{"compound": "Ti3WRu4", "space_group": "R-3m, no. 166", "system": "neutral ruthenium on the titanium site (site 2 of 2), 32-atom cell, from the pure elements", "method": "optPBE-vdW", "remark": "doubtful: it includes the strain energy of another functional's geometry", "formation enthalpy [eV]": 1.59}
{"compound": "Ag4Cu", "space_group": "C2/m, no. 12", "system": "neutral silver vacancy, 30-atom cell, Cu-rich", "method": "GGA-PBEsol", "remark": "doubtful: it relaxed to a cell whose proportions differ from the given one's by over 8%", "formation enthalpy [eV]": 1.10}
{"compound": "LaYInGa", "space_group": "P4mm", "system": "neutral Y vacancy, 32-atom cell, from the pure elements", "method": "r²SCAN", "formation enthalpy [eV]": 1.55}
{"compound": "AgCu2BiF8", "space_group": "I-4, no. 82", "system": "neutral fluorine vacancy (site 1 of 2), 24-atom cell, from the pure elements", "method": "r2SCAN+D3(BJ)", "formation enthalpy [eV]": 2.93}
{"compound": "InGa5Sb6", "space_group": "P1", "system": "neutral Sb vacancy (site 2 of 6), 24-atom cell, from the pure elements", "method": "HSE", "remark": "doubtful: it includes the strain energy of another functional's geometry", "formation enthalpy [eV]": 2.73}
{"compound": "ordered Cd0.375Zn0.625Te", "space_group": "Pmm2, no. 25", "system": "neutral zinc on the tellurium site (site 2 of 6), 32-atom cell, from the pure elements", "method": "LDA", "remark": "doubtful: it includes the strain energy of another functional's geometry", "formation enthalpy [eV]": 3.14}
{"compound": "Ca6Ge2O", "space_group": "P21/c, no. 14", "system": "neutral calcium vacancy (site 2 of 3), 36-atom cell, from the pure elements", "method": "r²SCAN", "formation enthalpy [eV]": 1.55}
{"compound": "La2Pt4Al3Sn", "space_group": "P-4m2, no. 115", "system": "neutral platinum vacancy (site 1 of 3), 30-atom cell, from the pure elements", "method": "rev-vdW-DF2", "remark": "doubtful: it includes the strain energy of another functional's geometry", "formation enthalpy [eV]": 2.00}
{"compound": "WMo3Se5Te3", "space_group": "Pm, no. 6", "system": "neutral tungsten on the tellurium site (site 3 of 3), 24-atom cell, from the pure elements", "method": "LDA", "remark": "doubtful: it includes the strain energy of another functional's geometry", "formation enthalpy [eV]": 5.41}
{"compound": "Y4ZrN5", "space_group": "I4/m", "system": "neutral Y vacancy, 30-atom cell, from the pure elements", "method": "HSE", "remark": "doubtful: it includes the strain energy of another functional's geometry", "formation enthalpy [eV]": 4.61}
{"compound": "Ru2RhAl3", "space_group": "P-3m1, no. 164", "system": "neutral rhodium vacancy, 36-atom cell, from the pure elements", "method": "r²SCAN", "formation enthalpy [eV]": 2.84}
{"compound": "Ta2Mo3", "space_group": "R-3m, no. 166", "system": "neutral tantalum vacancy, 35-atom cell, Ta-rich", "method": "r²SCAN", "formation enthalpy [eV]": 4.74}